When ordered ZnTe0.25Se0.75 in R3m is calculated with r²SCAN+rVV10, the C11 is 108 GPa, the C12 is 43.3 GPa, the C13 is 37.0 GPa, the C33 is 116 GPa, the C44 is 24.5 GPa and the C14 is 10.1 GPa.

We ran DFT (r2SCAN) on ScHfP2 in R-3m and found that its C11 is 230 GPa, its C12 is 61.3 GPa, its C13 is 83.8 GPa, its C33 is 205 GPa, its C44 is 103 GPa and its C14 is 30.3 GPa.

When V3CrB4 in Pmm2 is calculated with DFT (r2SCAN), the C44 is 235 GPa, the C55 is 232 GPa and the C66 is 294 GPa.

We ran DFT (r2SCAN) on La6IrO12 in R-3 and found that its C15 is -2.4 GPa.

We ran DFT (r2SCAN) on Sr2Ir4InGe3 in P-4m2 and found that its C11 is 187 GPa, its C12 is 99.3 GPa, its C13 is 107 GPa, its C33 is 191 GPa, its C44 is 50.1 GPa and its C66 is 60.7 GPa.

We ran DFT (r2SCAN) on Ga2AlN3 in Imm2 and found that its C44 is 171 GPa, its C55 is 171 GPa and its C66 is 68.8 GPa.

When RbCrCl3 in C2/c is calculated with r²SCAN+U+rVV10, the C44 is 2.7 GPa, the C55 is 7.1 GPa, the C66 is 11.2 GPa, the C15 is -1.3 GPa, the C25 is 1.2 GPa and the C35 is 6.9 GPa.

We ran DFT (r2SCAN) on ScZrRuIr in F-43m and found that its C11 is 320 GPa, its C12 is 120 GPa and its C44 is 80.3 GPa.

When (O2)PdF5 in P1 is calculated with r²SCAN+rVV10, the C11 is 146 GPa, the C12 is 6.8 GPa, the C13 is 7.5 GPa, the C22 is 38.1 GPa, the C23 is 15.2 GPa and the C33 is 40.6 GPa.

We ran r²SCAN+rVV10 on C16H16N2O4Zn in P2/c and found that its C44 is 6.6 GPa, its C55 is 3.9 GPa, its C66 is 4.1 GPa, its C15 is -1.4 GPa, its C25 is 0.7 GPa and its C35 is -2.5 GPa.

When LiNb4O6 in Pmmm is calculated with DFT (r2SCAN), the C11 is 471 GPa, the C12 is 72.7 GPa, the C13 is 83.3 GPa, the C22 is 467 GPa, the C23 is 101 GPa and the C33 is 326 GPa.

When TlV5S8 in Cm is calculated with DFT (r2SCAN), the C46 is 12.0 GPa.